First-principles data

At the r2SCAN+rVV10 on rev-vdW-DF2 geometries level, an ordered monolayer of the amine C6H7N (R-NH2 → RNH2*, R = phenyl) on bare Re(0001) surface (3.81 molecules per nm², 2 per cell) (remark: not checked against measurements) shows a work function Φ of the uncoated substrate of 5.18 eV.
At the optB88-vdW on rev-vdW-DF2 geometries level, an ordered monolayer of the thiol C12H10S (R-SH → RS* + ½ H2, R = biphenyl-4-yl) on bare Ni(111) surface (4.81 molecules per nm², 2 per cell) (remark: not checked against measurements; noisy by about 0.05 eV) shows a work function Φ of the uncoated substrate of 5.39 eV.
According to rev-vdW-DF2, an ordered monolayer of the amine C6H7N (R-NH2 → RNH2*, R = phenyl) on bare Ir(111) (4.49 molecules per nm², 2 per cell) (remark: not checked against measurements) has a work function Φ of the uncoated substrate of 5.79 eV.
According to optB88-vdW on rev-vdW-DF2 geometries, an ordered monolayer of the carboxylic acid C12H24O2 (R-COOH → RCOO* + ½ H2, R = undecyl) on bare NiAl(110) (3.46 molecules per nm², 2 per cell) (remark: not checked against measurements; noisy by about 0.05 eV) has a work function Φ of the uncoated substrate of 4.88 eV.
At the rev-vdW-DF2 level, an ordered monolayer of the amine C4H11N (R-NH2 → RNH2*, R = butyl) on bare β-Mo$_2$N(001) (3.69 molecules per nm², 2 per cell) (remark: not checked against measurements; r2SCAN+rVV10's magnetism here may be an artefact) shows a work function Φ of the uncoated substrate of 4.14 eV.
According to optB88-vdW on rev-vdW-DF2 geometries, an ordered monolayer of the carboxylic acid C3H6O2 (R-COOH → RCOO* + ½ H2, R = ethyl) on bare Al(111) (4.15 molecules per nm², 2 per cell) (remark: not checked against measurements; noisy by about 0.05 eV) has a work function Φ of the uncoated substrate of 4.21 eV.
At the optB88-vdW on rev-vdW-DF2 geometries level, an ordered monolayer of the phosphonic acid C12H27O3P (R-PO(OH)2 → RPO3H* + ½ H2, R = dodecyl) on bare Nb(110) surface (4.34 molecules per nm², 1 per cell) (remark: not checked against measurements; noisy by about 0.05 eV) shows a work function Φ of the uncoated substrate of 4.71 eV.
According to optB88-vdW on rev-vdW-DF2 geometries, an ordered monolayer of the carboxylic acid C8H8O2 (R-COOH → RCOO* + ½ H2, R = benzyl) on bare TiN(100) (3.2 molecules per nm², 2 per cell) (remark: not checked against measurements; noisy by about 0.05 eV) has a work function Φ of the uncoated substrate of 3.19 eV.
At the optB88-vdW on rev-vdW-DF2 geometries level, an ordered monolayer of the alcohol C8H18O (R-OH → RO* + ½ H2, R = octyl) on adsorbate-free RuAl(110) (5.32 molecules per nm², 2 per cell) (remark: not checked against measurements; r2SCAN+rVV10's magnetism here may be an artefact; noisy by about 0.05 eV) shows a work function Φ of the uncoated substrate of 4.91 eV.
According to optB88-vdW on rev-vdW-DF2 geometries, an ordered monolayer of the amine C8H19N (R-NH2 → RNH2*, R = octyl) on bare tetragonal W$_2$N(001), of the β-Mo$_2$N type (5.46 molecules per nm², 1 per cell) (remark: not checked against measurements; noisy by about 0.05 eV) has a work function Φ of the uncoated substrate of 4.23 eV.
At the optB88-vdW on rev-vdW-DF2 geometries level, an ordered monolayer of the amine C12H27N (R-NH2 → RNH2*, R = dodecyl) on bare CoSi2(111), ending in a Si-Co-Si trilayer (3.28 molecules per nm², 2 per cell) (remark: not checked against measurements; noisy by about 0.05 eV) shows a work function Φ of the uncoated substrate of 5.32 eV.
According to optB88-vdW on rev-vdW-DF2 geometries, an ordered monolayer of the phosphonic acid C18H39O3P (R-PO(OH)2 → RPO3* + H2, R = octadecyl) on bare Pt(111) surface (3.75 molecules per nm², 1 per cell) (remark: not checked against measurements; noisy by about 0.05 eV) has a work function Φ of the uncoated substrate of 6.00 eV.
At the optB88-vdW on rev-vdW-DF2 geometries level, an ordered monolayer of the amine C18H39N (R-NH2 → RNH2*, R = octadecyl) on bare Ta(110) surface (4.35 molecules per nm², 1 per cell) (remark: not checked against measurements; noisy by about 0.05 eV) shows a work function Φ of the uncoated substrate of 4.99 eV.
According to optB88-vdW on rev-vdW-DF2 geometries, an ordered monolayer of the carboxylic acid C13H10O2 (R-COOH → RCOO* + ½ H2, R = biphenyl-4-yl) on bare Co(0001) surface (3.17 molecules per nm², 1 per cell) (remark: not checked against measurements; noisy by about 0.05 eV) has a work function Φ of the uncoated substrate of 5.23 eV.
According to BEEF-vdW on rev-vdW-DF2 geometries, an ordered monolayer of the thiol C18H38S (R-SH → RS* + H*, R = octadecyl, H* on a surface anion) on adsorbate-free RuO$_2$(110) (5.1 molecules per nm², 2 per cell) (remark: not checked against measurements; r2SCAN+rVV10's magnetism here may be an artefact) has a work function Φ of the uncoated substrate of 5.78 eV.
At the optB88-vdW on rev-vdW-DF2 geometries level, an ordered monolayer of the phosphonic acid C8H19O3P (R-PO(OH)2 → RPO3H* + ½ H2, R = octyl) on bare ZrN(100) (3.18 molecules per nm², 1 per cell) (remark: not checked against measurements; noisy by about 0.05 eV) shows a work function Φ of the uncoated substrate of 2.70 eV.